1. CsKIn2I4 [P2/m], neutral In-site vacancy (V_{In}) (site 1 of 2), supercell size: 32 atoms, reference: pure elements: N12 (remark: doubtful: it includes the strain energy of another functional's geometry) formation energy 0.79 eV